Crystal & Symmetry & Method & Volume that the moments add [%] & Magnetic deformation [%] \\
\hline
NpNiB4 & Pbam & r2SCAN & 4.33 & 0.83 \\
manganese diphosphide & Pnnm & r2SCAN & 4.42 & 1.16 \\
Ti7Fe9Si2 & R-3m & PBE & 2.47 & 1.24 \\
CdMn6O8 & Fm-3m & r2SCAN & 19.51 & 3.69 \\
Ca2CoO4 & I4/mmm & r2SCAN & 1.06 & 0.21 \\